1. rhombohedral KLa2TaO6 [R3], neutral Ta_La defect (site 2 of 2), calculated in a cell of 30 atoms: TPSSh (remark: doubtful: the moment doesn't fit the electron count, so bands are partly filled on this k-mesh) calculated largest spacing between adjacent energy levels near the Fermi level 3.144 eV, calculated HOMO-LUMO energy gap ΔEHL 0.000 eV, total spin moment ms of the cell 1 Bohr magnetons, largest local magnetic moment (spin contribution) 0.494 Bohr magnetons
2. monoclinic In2GaN3 [Cc], neutral O_i defect, calculated in a cell of 36 atoms: r2SCAN meta-GGA largest host-atom relaxation distance 0.592 Å
3. trigonal Sc2GeSb2Te7 [P-3m1], Bi_Te defect (next to 3 Sc), substituted fraction x = 1/21: r2SCAN+rVV10 lattice parameter a 4.203 Å, length of lattice vector c 23.88 Å, mean dopant–neighbour distance over the 3 closest atoms 2.923 Å, volumetric strain based on volume per atom -1.147 %
4. Si2CGe [Fmm2], (110) surface, 13.0 Å film: DFT-LDA ionisation energy 4.9 eV
5. tetragonal NbFeNiGa(100) [I-4m2], 3.8 Å slab: r2SCAN+rVV10 mean density of states in a window of roughly ±0.2 eV centred on EF 0.703 states/eV per atom
6. trigonal LaRuSbO6(11-20) [P312], 7.9 Å slab: r2SCAN meta-GGA electron affinity (EA) 5.0 eV
7. monoclinic ordered In0.5Ga0.5S [C2/c]: HSE06 hybrid DFT (remark: doubtful: it includes the strain energy of another functional's geometry) E_form -0.6 eV per atom
8. monoclinic Hf2Ti4In3(100) [C2/m], 20.7 Å slab: r2SCAN meta-GGA surface formation energy 1.7 J m⁻²